According to r2SCAN+rVV10, gold cluster (n = 5) on a bare TaN(100) substrate in the distorted cubic phase (best structure from the search, no reaction with the substrate) (remark: this method missed its lab check; the thin slab's layers came apart, and that gain counts as binding; a larger cell may hold a lower, longer shape; the slab's magnetism may be an artefact; a soft, vacancy-free slab, unlike the real crystal) has a −E$_{form}$ per atom of the adsorbed cluster, relative to isolated adatoms (positive = stable) of 0.37 eV, a detachment energy of one atom to an isolated adatom of 0.99 eV, an E$_{f}$/atom, referenced to the bulk metal of 0.18 eV, an average energy per atom needed to remove all atoms of the cluster from the surface to vacuum as free atoms of 3.63 eV and a splitting energy into 3-atom + 2-atom adsorbed clusters of 1.04 eV.
According to PBEsol ΔSCF on r2SCAN+rVV10 geometries, a Br atom (in Br3Hf; bonded to Hf) of reacted HfBr4 (split into Br3Hf (on Hf and O) and Br (on Hf)) on ($\bar{1}$11)-oriented monoclinic HfO$_{2}$ after surface hydroxylation (2.3 × 10¹⁴ terminal and 2.3 × 10¹⁴ bridging OH groups/cm²) (adsorbed at an areal density of 0.76/nm²) (remark: not checked against measurements; other products may be lower) has a Br 3d5/2 binding energy shift relative to Br bonded to Hf in gas-phase HfBr$_{4}$ of -2.14 eV.
At the harmonic transition-state theory on optB88-vdW//rev-vdW-DF2 level, the elementary step CH$_{2}$CHCHCH$_{2}$* + * → CH$_{2}$CHCHCH* + H* on Mo(110) (remark: the same calculation in rev-vdW-DF2 missed its lab check on barriers) shows a log10(k$_{f}$/s⁻¹) at 200 °C of 7.8, a log10(k$_{f}$/s⁻¹) at 300 °C of 8.8, a log10(k$_{f}$/s⁻¹) at 400 °C of 9.5, a log10 k$_{b}$ (s⁻¹ per site, unit coverages) at 300 °C of 4.4 and a base-10 logarithm of the reactive sticking coefficient at 300 °C of 0.0.
According to transition-state theory on HSE06-D3(BJ)//r2SCAN+rVV10, the reaction [C5H13O2Si]* + Ru(tmm)(CO)3 → [C5H13O2Si]Ru(tmm)(CO)2* + CO (Ru(tmm)(CO)3 = tricarbonyl(trimethylenemethane)ruthenium) at a full inhibitor layer of trimethoxy(propyl)silane (bound by Si(nPr)(OMe)3 + H* → SiC5H13O2* + CH4O; 2.8 per nm²), less one molecule per cell, on amorphous SiO$_{2}$ film surface with an areal OH density of 4.1/nm² (10 Pa gas pressure, 1.45 nm² cell) (remark: not checked against measurements; an unconfirmed saddle; one patch of a glass that a learned potential made; the slab has a lower form; with estimated vibrations) has a log10 of the net turnover frequency in s⁻¹ at 150 °C, neglecting competing reactions of -18.0, a log10 of the net turnover frequency in s⁻¹ at 250 °C, neglecting competing reactions of -14.9 and a log10 of the net turnover frequency in s⁻¹ at 350 °C, neglecting competing reactions of -12.7.
At the HSE06 on r2SCAN geometries level, a Ga atom (bonded to 4 O at 1.82 to 1.89 Å) (the 2nd highest in coupling of 3 such) in amorphous InGaZnO4 (cooled at 270 K/ps) (defect-free, quenched sample 6) (remark: such values missed their lab check; a learned potential made the glass) shows a C_Q(⁷¹Ga) of 19.3 MHz.
According to scalar-relativistic CCSD(T), the isolated neutral C–Kr diatomic system (lowest-energy spin-unrestricted solution found) (remark: unlike r2SCAN's) has a net number of unpaired spins at a separation of 0.3 Å of 0.00, a net number of unpaired spins at a separation of 0.4 Å of 2 and a net number of unpaired spins at a separation of 0.5 Å of 0.00.
According to a collision-limit estimate on PBE0-D3(BJ), the gas-phase reaction GeH2(thf) → GeH2 + THF (thf: tetrahydrofuran) (remark: not checked against measurements) has a log₁₀ of the upper-bound high-pressure-limit rate coefficient in s⁻¹ at 200 °C of 8.5, a log₁₀ of the upper-bound high-pressure-limit rate coefficient in s⁻¹ at 300 °C of 9.9 and a log₁₀ of the upper-bound high-pressure-limit rate coefficient in s⁻¹ at 400 °C of 10.9.
At the DFT (LDA) level, the polar Pca2₁ phase of ZrO$_{2}$ with 6.25 cat.% Y and compensating vacancies on 1.56% of O sites (cell and ions relaxed to zero stress, single Zr$_{30}$Y$_{2}$O$_{63}$ SQS cell) (remark: not checked against measurements) shows a polycrystalline bulk modulus in the Hill approximation of 220 GPa and a G$_{VRH}$ of 100 GPa.
At the HSE06 on r2SCAN+rVV10 geometries level, a Pca2_1 Hf$_{0.5}$Zr$_{0.5}$O$_{2}$ (010) slab in vacuum (6 cation layers) (c as the polar axis, Hf layers alternating with Zr layers, each surface carrying 1 adsorbed H$_{2}$O per 27 Å²) (remark: not checked against measurements; sensitive to the arrangement of H; the k-mesh can miss a band edge) shows a bulk-referenced electron affinity (average of the two surfaces) of 1.94 eV.
At the PBE0-D3(BJ)//ωB97X-D3(BJ) level, the protolysis reaction Zn(C2H5)2(g) + (CH3)2NNH2(g) → Zn(CH3N(CH3)NH)(C2H5)(g) + C2H6(g) shows a 298 K reaction enthalpy of -48.1 kJ/mol.
According to r2SCAN+rVV10 in VASP, Hf(OEt)4 adsorbed on 4H-SiC(0001), with one OH on each top Si atom (molecular adsorption, coverage 0.56 nm⁻²) (remark: not checked against measurements; an idealized termination; counts from the monomer, though the vapour can be largely dimers; at best metastable, as a reacted form is lower in r2SCAN+rVV10) has an adsorption energy, negative when adsorption is favourable of -1.46 eV.
According to rev-vdW-DF2, C in place of one Ti atom 1.3 Å below the Si-terminated C49-TiSi2(021) surface (axes a < c < b, C relaxes off the site) (remark: this method missed its lab check on pure metals; the real surface would probably be partly covered by its own adatoms) has a ΔE$_{f}$(C_Ti) vs. CH$_{4}$(g) − 2 H$_{2}$(g) and solid Ti of 4.74 eV and an impurity segregation energy, E(this site) − E(same site type 4.5 Å deep) of -0.77 eV.
At the DFT-r2SCAN level, an O atom (bonded to 1 In and 2 Zn; 2.75 Å from the defect) at interstitial H (charge +1; as a hydroxyl; nearest metals Ga at 2.5 Å, Zn at 2.5 Å, Zn at 2.6 Å, Zn at 2.7 Å and In at 2.8 Å) in amorphous oxide with a metal composition of In:Ga:Zn = 1:1:4 (remark: such values missed their lab check; a learned potential made the glass) shows a ¹⁷O QCC (C_Q) of 4.65 MHz and a quadrupole asymmetry parameter η of 0.45.
At the HSE06 + one-dimensional multiphonon theory level, a Sb dopant on an Al site in corundum (Al$_{2}$O$_{3}$) (total magnetization (μB): 0 for q = 0, 1 for q = -1) (remark: from an extrapolated curve; such values missed their lab check badly, and real capture can be far faster) shows an electron-capture cross section of the 0 charge state at 300 K, direct multiphonon process of 3.7e-16 cm², an electron-capture cross section of the 0 charge state at 150 K, direct multiphonon process of 3.6e-16 cm², an electron-capture cross section of the 0 charge state at 450 K, direct multiphonon process of 3.8e-16 cm², a nonradiative electron capture coefficient at 300 K, direct multiphonon emission, for a center initially in charge state 0 of 7.1e-09 cm³/s and an E$_{σ}$ for electron capture near 300 K, initial charge state q = 0 of 0.00 eV.
According to CCSD(T)//PBE0-D3(BJ), the gas-phase reaction LaCp2(NHtBu) → LaCp2 + NHtBu (remark: not checked against measurements; a large T1 diagnostic) has a bond dissociation energy at 298 K (as an enthalpy) of 377.2 kJ/mol.
According to B3LYP-D4/C-PCM, the second transition state in the aqueous oxidation of the Si-H bond of Si(SiH3)(OH)2-H (a cluster model of silicon) by H2O2 (3 further explicit waters, etchant at 1 mol/L, multistep oxidation; at this point: H-O forms, Si-H breaks, O-O breaks and H transfer) has a Si–H distance to the leaving group of 1.595 angstrom and an imaginary frequency magnitude of 585 cm^-1.